Within r²SCAN, tetragonal TaMn2Ga (P4/mmm, #123) ((001)-plane biaxial strain: +1.2%) (remark: doubtful: it relaxed to a cell whose proportions differ from the given one's by over 8%) is found to have a magnetic moment per atom of 1.01 μB per atom.

Within HSE06, tetragonal Fe2AgGa3 (P4/mmm, #123) (remark: doubtful: it relaxed to a cell whose proportions differ from the given one's by over 8%) is found to have a magnetic moment per atom of 0.83 μB per atom.